Computed values

tetragonal V$_{5}$Si$_{2}$As (I4/mcm, #140) by DFT (r2SCAN) -> magnetic moment 0.00 μB per atom
SrAg3Ti4O12 (Im-3) by r2SCAN shifted to the HSE06 gap -> refractive index at long wavelengths 2.72, electronic permittivity 7.42, refractive index at 589 nm 4.38, onset of direct absorption at 1 per μm 2.00 eV, theoretical onset above band gap 0.32 eV, onset of direct absorption at 10 per μm 2.05 eV